Computed values

At the GGA-PBEsol level, zinc aluminum gallium oxide (Zn4AlGa3O10) (Fmm2, No. 42) shows a lowest optical phonon at the zone centre (negative if imaginary) of -255.1 cm⁻¹.